Computed values

Sr$_{2}$Cu$_{5}$Al$_{5}$ [No. 65]
functional: r2SCAN
rms Fermi velocity: 6.33 10⁵ m/s
a-axis plasma frequency: 4.76 eV
unscreened plasma frequency along b: 4.39 eV
ω$_{p}$ (E ∥ c): 5.27 eV

ScCu$_{3}$Al$_{2}$ [No. 164]
functional: r2SCAN
rms Fermi velocity: 6.52 10⁵ m/s
a-axis plasma frequency: 5.17 eV
unscreened plasma frequency along b: 5.17 eV
ω$_{p}$ (E ∥ c): 5.80 eV

Ir2MnSi [I4/mmm]
functional: r2SCAN
rms Fermi velocity: 4.65 10⁵ m/s
a-axis plasma frequency: 2.98 eV
unscreened plasma frequency along b: 2.98 eV
ω$_{p}$ (E ∥ c): 4.20 eV